{"formula": "ordered Mg0.5Zn0.5Te", "sg": "P3m1", "xc": "PBE+D3(BJ)", "volume [Å³ per atom]": 30.4}
{"formula": "Cu-Co-Ni compound CuCo2Ni", "sg": "Pmm2", "case": "shear strain of +2.25% between the [100] and [001] directions", "xc": "GGA-PBE", "remark": "doubtful", "shear stress [GPa]": 1.592}
{"formula": "IrMn", "sg": "P4/mmm", "case": "+3% uniaxial strain along [110]", "xc": "GGA-PBEsol", "remark": "doubtful", "net moment [μB per atom]": 0.52}
{"formula": "Al2 Cd3 O8 Si1", "sg": "Cm", "xc": "GGA-PBE", "mean electron mass [electron masses]": 0.25}
{"formula": "Fe-Co-Ni compound Fe2CoNi", "sg": "P2/m", "case": "+2% [010] uniaxial strain", "xc": "EAM (force field)", "volume [Å³ per atom]": 11.5}
{"formula": "B6PN5", "sg": "P31m", "xc": "GGA-PBE", "mean electron mass [electron masses]": 0.41}
{"formula": "RuCo2Si6 (ruthenium cobalt silicide)", "sg": "P-3m1", "case": "-1% biaxial strain parallel to (11-20)", "xc": "LDA", "remark": "doubtful", "energy relative to the unstrained cell [meV/atom]": 2.320}
{"formula": "ScAl3O6", "sg": "R3", "case": "+3.6% uniaxial strain along [0001]", "xc": "GGA-PBEsol", "mean transverse strain [%]": -0.670}